DFT results

1. WTiS2Se2 (P-6m2): PBE+D3(BJ) volume 19.0 Å³/atom